| formula | space group | system | theory | remark | result |
|---|---|---|---|---|---|
| rhombohedral barium titanium oxide | - | +1.5% biaxial strain parallel to (0001) | WC | doubtful: the result may have an error that comes from the set-up or the analysis | hole effective mass (harmonic mean over directions) 1.308 m_e |
| Li8GeO6 | P63cm | ε_[1-100] = -1%, uniaxial | DFT-PBEsol | - | hole effective mass (harmonic mean over directions) 2.176 m_e; strain energy 0.370 meV per atom; uniaxial stress σ (positive in tension) -1.255 GPa |